DFT results

CrCaF4 in I4/mcm, O_F defect, on 1 of 16 sublattice sites; PBEsol; computed largest energy gap near the Fermi level 0.653 eV; computed occupied-unoccupied gap 0.653 eV
GaAlIn2O6 in R3, V_Al (q = 0) defect, 40-site supercell; PBEsol; average displacement of first-nearest-neighbor atoms away from the defect site 0.194 Å; greatest distance moved by any host atom 0.233 Å
CuTa3(111) slab in Pm-3m, 4.6 Å thick; PBE; WF 4.5 eV
VHfN2(001) slab in Pmmn, 10.2 Å thick; r2SCAN; surface energy per unit area 2.6 J m⁻²
TiSiO4(001) slab in P2/c, 4.5 Å thick; PBEsol; surface energy per unit area 1.3 J m⁻²
WGeSi(100) slab in I4mm, 8.2 Å thick; PBE; DOS within ~0.2 eV of EF 0.554 states/eV per atom
shandite-type Pb2Rh3Se2, Rh_Pb (q = 0) defect (6-fold site), 28-atom supercell, elemental reference states; PBEsol; energy of formation 2.3 eV
TiAlHf2C4 in Pmmm, V_Hf (q = 0) defect, 32-atom supercell, elemental reference states; MS2 (remark: doubtful: it includes the strain energy of another functional's geometry); energy of formation 8.8 eV
ThAl4C4 in I4/m, neutral Th-on-Al antisite, 27-atom cell, from the pure elements; r2SCAN; energy of formation 2.5 eV
Rh3YB in R-3m; PBEsol; unit-cell edge length a 5.869 Å; c lattice constant 7.185 Å
Hg2Zn3S4Se in Imm2, (010) surface, 4.0 Å film; PBEsol; surface energy per unit area 0.3 J m⁻²
HfTiZr2O8 in P-42m, neutral Zr vacancy, 24-atom cell, from the pure elements; SevenNet-0 (machine-learned potential); energy of formation 15.6 eV